Computed values

tetragonal Al2 Ca1 Zn2 in I4/mmm
functional: PBEsol
remark: doubtful: it relaxed to a cell whose proportions differ from the given one's by over 8%
average DOS within approximately ±0.4 eV of the Fermi level: 0.341 states/eV per atom
Hill shear modulus: 41.62 GPa
Young's modulus (Voigt–Reuss–Hill average): 103.8 GPa
Poisson's ratio (Voigt–Reuss–Hill average): 0.248
polycrystalline longitudinal sound velocity: 5.573 km s⁻¹
S-wave velocity of the polycrystalline material: 3.228 km s⁻¹

Na2HgSnSe4 in I-4, (100) surface, 13.5 Å film
functional: HSE06
calculated E$_{g}$^dir: 2.265 eV

tetragonal Co1 Cu8 in I4/mmm, (001)-oriented surface, 5.3 Å thick
functional: r2SCAN
net spin moment: 0.19 μB/atom

orthorhombic B1 Nb1 W1 in Cmcm
functional: PBEsol
mean atomic volume: 12.7 Å³ per atom

Zr4AuIn3 in P4/mmm, neutral In vacancy (site 1 of 2), 32-atom cell
functional: r2SCAN
mean outward relaxation of the nearest neighbours around the defect: -0.032 angstrom
maximum change in position of a host atom: 0.065 angstrom

monoclinic Al4 O7 Zn1 in C2/c, neutral zinc-on-aluminum antisite (site 2 of 2), 48-atom simulation cell, with respect to the elemental phases
functional: PBEsol
remark: doubtful: the cell isn't fully relaxed
ΔE$_{f}$: 6.19 eV

LaNiIn in P-62m
functional: PET-OMat-S (machine-learned potential)
formation enthalpy: -0.49 eV per atom

rock-salt YN in Fm-3m, Cr substituting for Y, 1 in 16
functional: PBEsol
remark: doubtful: the moment doesn't fit the electron count, so bands are partly filled on this k-mesh
calculated ε(lowest unoccupied) − ε(highest occupied): 0.000 eV

Ta4AlSi in I422
functional: HSE06
average DOS within approximately ±0.2 eV of the Fermi level: 0.463 states/eV per atom

rhombohedral Au1 Ni1 Pt3 Sc1 in R3m
functional: MACE-MPA-0 (machine-learned potential)
Hill shear modulus: 60.45 GPa
Young's modulus (Voigt–Reuss–Hill average): 161.7 GPa
maximum zone-centre vibrational frequency of the computational cell: 268.2 cm-1
Poisson's ratio (Voigt–Reuss–Hill average): 0.337
polycrystalline longitudinal sound velocity: 4.051 km s⁻¹
S-wave velocity of the polycrystalline material: 2.008 km s⁻¹

orthorhombic Hg4 Mg1 Se4 Te1 in Imm2
functional: PBEsol
mean atomic volume: 29.7 Å³ per atom

monoclinic Ca2 O4 Si1 in C2/c, (001)-oriented surface, 8.9 Å thick
functional: r2SCAN
EA: 2.17 eV

hexagonal Al1 As1 C2 Nb4 in P$\bar{6}$m2, neutral aluminum-on-arsenic antisite, 32-atom simulation cell, with respect to the elemental phases
functional: PBEsol
ΔE$_{f}$: 1.12 eV

monoclinic Pt3 S3 Se7 V2 in Cm
functional: r²SCAN+D3(BJ)
max. atomic spin moment m$_{s}$: 1.258 Bohr magnetons

hexagonal MgB$_{2}$, titanium substituting for magnesium, 1 out of 8
functional: LDA
substitution energy E$_{sub}$: -2.26 eV

K2Po in Fm-3m
functional: PET-MAD-S 1.6 (machine-learned potential)
Hill shear modulus: 6.74 GPa
Young's modulus (Voigt–Reuss–Hill average): 17.07 GPa
single-crystal elastic constant C11: 21.99 GPa
single-crystal elastic constant C12: 7.28 GPa
single-crystal elastic constant C44: 6.36 GPa
Poisson's ratio (Voigt–Reuss–Hill average): 0.267